DFT results

HSE06-D3(BJ)//r2SCAN+rVV10 run on α-cristobalite SiO₂(101) with a single-silanol surface concentration of 4.9 × 10¹⁴ cm⁻², reaction O-Si(SiCl3)Cl2* + N2H4 → O-Si(SiCl3)Cl(NHNH2)* + HCl (co-reactant's ligand exchange; following O-H* + Si2Cl6 → O-Si(SiCl3)Cl2* + HCl; the grafted Si is bonded to one O of the surface; SiCl3 = trichlorosilyl), cell area 1.63 nm² finished: computed gap of the thin slab with its surface states (before the step) = 6.80 eV, highest occupied level of the slab (before the step, relative to vacuum) = -8.32 eV, lowest unoccupied level of the slab (before the step, relative to vacuum) = -1.52 eV, computed gap of the thin slab with its surface states (after the step, with any gaseous product gone) = 6.11 eV, highest occupied level of the slab (after the step, with any gaseous product gone, relative to vacuum) = -7.41 eV, lowest unoccupied level of the slab (after the step, with any gaseous product gone, relative to vacuum) = -1.30 eV